Calculated properties

When the (11-20) surface of Li2F [P-3m1] (7.2 Å film) is calculated with RPBE (remark: doubtful: it includes the strain energy of another functional's geometry), the surface energy is 0.37 J/m2.

When the (11-20) surface of Cd2SSe [P3m1] (4.3 Å film) is calculated with LDA (remark: doubtful: it includes the strain energy of another functional's geometry), the surface energy is 0.40 J/m2.

When a (110)-oriented full-Heusler LiIrGa2 surface (8.5 Å thick film) is calculated with r²SCAN, the surface energy is 1.07 J/m2.

We ran MEAM (force field) on a (10-10)-oriented LiMg2 surface [R32, no. 155] (9.5 Å thick film) and found that its surface energy is 0.67 J/m2.